{"compound": "W2Mo2S3Se5", "space_group": "P3m1", "method": "PBE+D3(BJ)", "lattice constant a [Å]": 3.229, "lattice constant c [Å]": 25.02, "density [g/cm³]": 7.722, "mean distance to the nearest neighbour [Å]": 2.469}